DFT results

We ran r²SCAN on Y2Ir5P2 [P4/mmm, #123] and found that its Ir–P nearest-neighbor distance is 2.31 Å and its Y–Ir nearest-neighbor distance is 2.89 Å. We ran r²SCAN+rVV10 on C5H12O4 [I-4, #82] and found that its band-gap shift per unit pressure is 33.7 meV/GPa, its computed dE_g/d ln V is -0.70 eV, its computed direct band gap deformation potential ∂Eg,dir/∂ln V is -1.39 eV and its bulk modulus under hydrostatic loading is 20.7 GPa. When Sn5TeSe4 [I4, #79] is calculated with r²SCAN+rVV10, the stiffness coefficient c16 is -21.5 GPa. We ran r²SCAN on Ca2Cu2Al3 [C2/m, #12] and found that its stiffness coefficient c46 is 1.4 GPa. When Sc2ZnIn [P4/mmm, #123] is calculated with r²SCAN, the ε2 at 0.5 eV excluding the intraband (Drude) term is 3.0, the ε2 at 0.75 eV excluding the intraband (Drude) term is 7.0, the ε2 at 1 eV excluding the intraband (Drude) term is 19, the ε2 at 1.25 eV excluding the intraband (Drude) term is 30, the ε2 at 1.5 eV excluding the intraband (Drude) term is 28 and the ε2 at 2 eV excluding the intraband (Drude) term is 20. When LiWSb2O8 [Cmmm] is calculated with r²SCAN+U shifted to the HSE06 gap, the refractive index in the long-wavelength limit is 2.17, the ε∞ is 4.69, the refractive index at a wavelength of 589 nm is 2.27, the long-wavelength Δn is 0.125, the birefringence at a wavelength of 589 nm is 0.123 and the energy at which direct absorption first reaches 1 per micrometre is 2.40 eV. We ran r²SCAN+rVV10 on Cs2PaCl6 [P-3m1, #164] and found that its magnetization is 0.040 T. We ran r²SCAN on Sc5Sn3 [P6_3/mcm, #193] and found that its plasma frequency ωp is 1.65 eV, its RMS Fermi velocity is 1.94 ×10⁵ m/s, its ρ0λ product is 37.0 ×10⁻¹⁶ Ω m², its ωp,min is 1.64 eV, its largest principal plasma frequency is 1.66 eV and its product of bulk resistivity and mean free path (ρ0λ) along the optimal axis is 32.6 ×10⁻¹⁶ Ω m². We ran r²SCAN on V2GaC [R3m, #160] and found that its average interband dielectric loss factor ε″ over the 800–2500 nm band is 24. We ran r²SCAN on Ta6Nb [R-3, #148] and found that its ⟨V_Bader⟩(Ta) is 18.2 Å^3 and its ⟨V_Bader⟩(Nb) is 17.1 Å^3. We ran r²SCAN on YNi5Zn7 [Imm2, #44] and found that its stiffness coefficient c11 is 228 GPa, its stiffness coefficient c12 is 84.7 GPa, its stiffness coefficient c13 is 77.2 GPa, its stiffness coefficient c22 is 260 GPa, its stiffness coefficient c23 is 63.4 GPa and its stiffness coefficient c33 is 253 GPa. When BaCo2V2O8 [I4_1/acd, #142] is calculated with r²SCAN+U, the VB1–VB2 splitting in the spin channel of the VBM is 0.00 eV.